- m-HfO₂, complex of oxygen-site sulfur and hafnium-site magnesium, charge +1, spin 1/2, on the O site with 3 Hf at a mean 2.08 Å, about C1 symmetry, nucleus: Mg with 6 O at 2.00 to 2.47 Å and 1 S at 2.43 Å, part of the defect, 2.43 Å from the atom with the most spin: PBEsol on HSE06 geometries (remark: this charge is never the stable one) Voronoi atomic spin population ρ 0.000 electrons